r2SCAN ΔSCF run on amorphous ternary oxide containing gallium and zinc in a mole ratio of 1 to 1, O atom (of a hydroxyl; neighbours Zn at 1.88 Å (which has 4 O), Zn at 1.98 Å (4 O); H at 0.986 Å; 0.99 Å from the defect) at interstitial H (charge -1; as a hydroxyl; nearest metals Zn at 2.2 Å, Zn at 2.4 Å, Ga at 2.5 Å, Ga at 3.0 Å and Ga at 3.0 Å) (remark: a learned potential made the glass; metals trap two of the electrons; includes a lasting rearrangement of the glass; without the cell's charged background, about 0.2 eV higher per unit of positive charge) finished: ΔBE(O 1s) relative to the O mean in the defect-free film = 0.38 eV
PBEsol ΔSCF on r2SCAN geometries run on α-quartz GeO₂ [P3₁21], Y-H pair (Y_Ge–Hᵢ), charge 0, atom: O with 1 Ge at 1.71 Å and 1 Y at 2.07 Å, 2.1 Å from the defect (remark: such values missed their lab check) finished: O 1s core-electron binding energy shift (ΔCEBE) relative to the pristine lattice = -1.47 eV
optB88-vdW//rev-vdW-DF2 run on Ir(100) with adsorbed IrF₂ (remark: the same calculation in rev-vdW-DF2 missed its lab check; some starts fell apart, so it may be short-lived) finished: formation energy relative to Ir(s), HF(g) and H₂(g) = 0.29 eV
TASK on r2SCAN+rVV10 geometries run on MFM capacitor at 0 V (ferroelectric: Pca21 ZrO₂ (111), both electrodes: Ag (111)), film: 6 cation layers, single domain, electrodes: FCC Ag strained to film, interfaces: abrupt, polarization reference: cubic fluorite (remark: not checked against measurements; the electrode is strained by up to 6.2%) finished: out-of-plane internal field E_int in the film (positive if parallel to the polarization) = -3.7 MV/cm
ωB97M-V//ωB97X-D3(BJ) run on protonolysis reaction SnCl₄ + (CH₃)₃CNH₂ → Sn((CH₃)₃CNH)Cl₃ + HCl in the gas phase (remark: this method missed its lab check on activation energies; the saddle lies below the separated products) finished: singlet TS enthalpy relative to isolated reactants (T = 298 K) = 36.1 kJ/mol
transition-state theory with Eckart tunneling on r2SCAN-D4//ωB97X-D3(BJ) run on the gas-phase protolysis MoCl4 + HBr → MoBrCl3 + HCl (remark: the same calculation in ωB97M-V missed its lab check on rates) finished: log10 k at 100 °C (high-pressure limit, k in cm³ molecule⁻¹ s⁻¹) = -20.2, log10 k at 200 °C (high-pressure limit, k in cm³ molecule⁻¹ s⁻¹) = -18.5, log10 k at 300 °C (high-pressure limit, k in cm³ molecule⁻¹ s⁻¹) = -17.4, log10 k at 400 °C (high-pressure limit, k in cm³ molecule⁻¹ s⁻¹) = -16.6
r2SCAN+rVV10 on r2SCAN geometries run on amorphous La₂O₃ with one added Au atom, EF = Eg/2 above the VBM (remark: not checked against measurements; a learned potential made the glass) finished: charge state with the lowest formation energy = 1 e
PBEsol on r2SCAN geometries run on an extra V atom in amorphous MoN, relaxed from the largest voids, mean over sites (remark: the same calculation in r2SCAN missed its lab check; a learned potential made the glass; single hops understate the barrier to diffusion) finished: minimum migration energy for one hop = 1.27 eV, saddle-point solution energy of the lowest-barrier hop vs. bulk V = -0.07 eV
r2SCAN meta-GGA run on Os [P6₃/mmc], vacancy-assisted Pd migration, occupying the Os lattice site, associated with a missing Os atom (remark: not checked against measurements) finished: in-plane migration barrier, (001) plane = 3.19 eV, upper limit on the migration energy for diffusion in all three dimensions = 3.36 eV, highest saddle-point energy for solute jumps, relative to the most stable solute–vacancy pair = 2.15 eV, Eb(solute–vacancy), with Eb > 0 for attraction = 0.39 eV
r2SCAN+rVV10 run on α-cristobalite SiO2(101) with 4.9 single silanols per nm², Cl atom (bonded to Sn; accepting an H bond from O; one of 2 alike) of intact adsorbed SnCl2, coverage 0.61 per nm² finished: internuclear distance of the chlorine-tin bond = 2.42 Å, H···A distance as acceptor A in O–H···A = 2.31 Å, height above the topmost non-hydrogen atom of the adsorbate-free surface = 1.5 Å
r2SCAN meta-GGA run on amorphous multicomponent oxide with In, Ga and Zn cations in a mole ratio of 3:2:1, In atom (bonded to 6 O; 3.31 Å from the defect) at interstitial H (charge +1; as a hydroxyl; nearest metals Ga at 2.5 Å, In at 2.6 Å, In at 2.8 Å, In at 3.1 Å and In at 3.3 Å) (remark: such values missed their lab check, which had only other elements; a learned potential made the glass; the sign means little, as η is near 1) finished: ¹¹⁵In nuclear quadrupole coupling constant (C_Q) = 228 MHz, ηQ = 1
DD-PBE0 on HSE06 geometries run on alpha-Al₂O₃ [R-3c], Ge-N pair (Ge_Al–N_O), charge +1, spin 1/2, about C1 symmetry, nucleus: O with 4 Al at 1.85 to 1.99 Å, 2.73 Å from the atom with the most spin finished: isotropic ¹⁷O HFCC = -1.84 MHz, A_dip(¹⁷O) (A∥ = A_iso + 2A_dip) = -2.21 MHz, ¹⁷O NQCC = 2.44 MHz, spin density integrated over the atom's Voronoi cell = 0.010 electrons
r2SCAN on r2SCAN+rVV10 geometries run on amorphous Al2SiO5, reaction Si-O + H2 → Si-H + H-O of one molecule with one Si-O bond, lowest found in a search over such bonds (remark: the same calculation in r2SCAN+rVV10 missed its lab check on reaction energies; a learned potential made the glass; the search is unsure in glasses with a metal) finished: reaction energy relative to the gas-phase molecule and the pristine glass (negative = exothermic) = 0.56 eV
PBEsol on HSE06 geometries run on Al1 N1, Li-S pair (Li_Al–S_N), charge +1, spin 1, about Cs symmetry, nucleus: S with 3 Al at 2.22 to 2.25 Å and 1 Li at 2.27 Å, part of the defect, 3.03 Å from the atom with the most spin (remark: the isotropic part lacks core polarization) finished: isotropic ³³S hyperfine constant = 29.2 MHz, anisotropic ³³S hyperfine parameter b (A∥ = a + 2b) = 6.38 MHz
PBEsol ΔSCF on r2SCAN+rVV10 geometries run on clean monoclinic HfO₂(-111) slab, F atom (in F4W; bonded to W, and to Hf of the surface; F-W 2.25 Å, F-surface Hf 2.06 Å) of the adsorbed product of the step WF5* → WF4* + F* (earlier: WF6 dissociates at its bond to F), θ = 0.76 nm⁻² (remark: its lab check passed, but had no case like this; the product may have lower forms) finished: EB(F 1s) (adsorbate-free surface E_vac = 0, calibrated to one experimental line) = 690.04 eV
r2SCAN meta-GGA run on Aurivillius-phase SrBi₂Ta₂O₉ [Cmc2₁], Au replacing Bi (Au_Bi) finished: QTAIM charge of the Au atom with the defect in the +3 charge state = 1.24 e, QTAIM charge of the Au atom with the defect in the 0 charge state = 1.20 e, QTAIM charge of the Au atom with the defect in the -2 charge state = 0.56 e